Computed values

[DFT (r2SCAN)] tetragonal YCoSi3 (space group I4mm): density = 4.98 g cm⁻³, decomposition energy (negative if stable) = 7 meV/atom, E_coh = 5.19 eV atom⁻¹, DOS(EF) = 0.28 per eV per atom
[r2SCAN+rVV10] spinel cadmium indium selenide (space group Fd-3m): density = 5.91 g cm⁻³, decomposition energy (negative if stable) = -21 meV/atom, E_coh = 3.19 eV atom⁻¹ [experiment: CdIn2Se4 (P-42m): density = 5.54 g/cm³ (direct experimental density, not x-ray)]
[r2SCAN+rVV10] orthorhombic K16Sr2Mg9NF35 (space group Imm2): density = 3.08 g cm⁻³, decomposition energy (negative if stable) = 41 meV/atom, E_coh = 4.49 eV atom⁻¹
[DFT (r2SCAN)] orthorhombic Pb3SnO8 (space group Immm): density = 8.86 g cm⁻³, decomposition energy (negative if stable) = 11 meV/atom, E_coh = 4.05 eV atom⁻¹
[DFT (r2SCAN)] RbF·H2O (space group C2/m): density = 2.80 g cm⁻³, decomposition energy (negative if stable) = 12 meV/atom, E_coh = 3.62 eV atom⁻¹
[r2SCAN+rVV10] Sc2Te3 (space group R-3m): density = 5.24 g cm⁻³, decomposition energy (negative if stable) = 58 meV/atom, E_coh = 4.57 eV atom⁻¹ [experiment: Sc2Te3 (phase not stated): density = 5.29 g/cm³, cohesive energy = 4.38 eV per atom (heats of formation)]
[DFT (r2SCAN)] cubic platinum (space group Pm-3n): density = 20.44 g cm⁻³, decomposition energy (negative if stable) = 274 meV/atom, E_coh = 5.41 eV atom⁻¹, DOS(EF) = 1.72 per eV per atom [experiment: Pt (Fm-3m): cohesive energy = 565.3 kJ/mol (atomisation enthalpy); Pt (cubic, Fm-3m): density = 21450 kg/m³ (293 K)]
[DFT (r2SCAN)] orthorhombic NiPt2Sn6 (space group Immm): density = 9.79 g cm⁻³, decomposition energy (negative if stable) = 13 meV/atom, E_coh = 4.28 eV atom⁻¹, DOS(EF) = 0.32 per eV per atom